According to HSE06 hybrid DFT, cubic ZrNiCuAl (110) (F-43m, cubic) (6.5 Å film) has a calculated band gap of 0.00 eV.
At the PBEsol+DMFT level, Zn substituting for Cu in Cu2FeSnS4 (I-42m) (1 in 8) (remark: not the ground state) shows a largest lasting moment of a d shell in the paramagnet of 3.810 μB and a largest instantaneous moment of a d shell of 3.864 μB.
At the N12-SX level, cubic radium telluride (110) (Fm-3m, cubic) (12.6 Å film) shows a calculated band gap of 2.09 eV.
According to GGA-PBEsol, rhombohedral NiPtO3 (R-3, rhombohedral) (remark: not the ground state) has a largest spin moment on one atom of 1.470 μB.